Simulation summary

Calculations on ScLu3N2O3 (Cm) with DFT (r2SCAN) yield a mean interatomic distance between lutetium and its 3 nearest neighbouring atoms of 2.192 Å and a mean interatomic distance between scandium and its 3 nearest neighbouring atoms of 2.078 Å.